Crystal & Space group & Case & Functional & Remark & Result & measured \\
\hline
Pb$_{2}$Bi$_{2}$Te$_{5}$ & Cm, monoclinic & - & PBEsol & - & theoretical VBM–CBM gap 0.15 eV & - \\
diaspore (HAlO$_{2}$) & - & - & r2SCAN+rVV10 & - & theoretical VBM–CBM gap 6.28 eV & - \\
SiSn & Imm2, orthorhombic & neutral tin vacancy (VSn) (site 3 of 3), 30-atom cell, Si-rich & r2SCAN+SOC & doubtful: it includes the strain energy of another functional's geometry & formation energy 2.26 eV & - \\
Y$_{3}$Sc$_{2}$Al$_{2}$N$_{7}$ & R3m, rhombohedral & oxygen substitutional on nitrogen (ON) (site 2 of 7), 1 in 21 & PBE & doubtful & substitution energy E$_{sub}$ -3.00 eV & - \\
AlBP$_{2}$ & - & nanosheet & PBEsol & doubtful: the cell and its end members may not have kept one structure & E$_{mix}$ (reference: BP and AlP sheets of the same type) 203.1 meV atom⁻¹ & - \\
Ge$_{2}$As$_{2}$Te$_{5}$ & P-3m1, trigonal & neutral antisite tellurium on the arsenic sublattice (TeAs), 36-atom cell & rVV10 & - & average displacement of first-nearest-neighbor atoms away from the defect site 0.117 Å; maximum displacement of a host atom from its unrelaxed position 0.250 Å & - \\
ZrTi2N3 & Immm & (010) surface, 8.8 Å film & PBEsol & - & work function Φ 2.72 eV & - \\
Mg$_{4}$TeSe$_{3}$ (11-20) surface & R3m, rhombohedral & 4.3 Å film & HSE06 & - & theoretical direct gap E$_{g}$,dir 3.865 eV & - \\
KI (potassium iodide) & Pm-3m, cubic & (110)-oriented surface, 9.2 Å film & PBE & - & E$_{vac}$ − E$_{VBM}$ 4.98 eV & KI (Fm-3m): ionisation energy = 7 eV (approximate intrinsic photoelectric threshold, photoemission threshold) \\
NbSiC2 & R3m & (11-20) surface, 9.6 Å film & r2SCAN & - & Fermi-level density of states 0.286 states/eV per atom & - \\
Mg$_{3}$Zn$_{2}$O$_{5}$ & I4/mmm, tetragonal & neutral zinc vacancy (VZn), 50-atom cell & r2SCAN & doubtful: the moment doesn't fit the electron count, so bands are partly filled on this k-mesh & theoretical largest energy gap near the Fermi level 3.295 eV; theoretical HOMO-LUMO energy gap ΔE$_{HL}$ 0.000 eV & - \\
ScInN$_{2}$ (11-20) surface & R-3m, rhombohedral & 14.8 Å film & HSE06 & - & electron affinity 3.17 eV & - \\
InGaN$_{2}$ & R3m, rhombohedral & germanium substitutional on gallium (GeGa), 1 in 7 & LDA & doubtful: it includes the strain energy of another functional's geometry & substitution energy E$_{sub}$ 1.07 eV & - \\
MnNi$_{3}$Al$_{4}$ & P4/mmm, tetragonal & - & PBE & doubtful: it includes the strain energy of another functional's geometry & formation energy per atom -0.54 eV/atom & - \\
InGa$_{5}$Al$_{2}$Se$_{8}$ & P3m1, trigonal & - & PBE+D3(BJ) & - & formation energy per atom -0.57 eV/atom & - \\
Heusler Ni2MnSn & Fm-3m & (110) surface, 8.4 Å film & PBEsol & - & electronic density of states near the Fermi level (within about 0.2 eV) 0.637 states/eV per atom; spin polarization P close to the Fermi level -28.91 %; maximum local spin moment 3.682 μ_B & - \\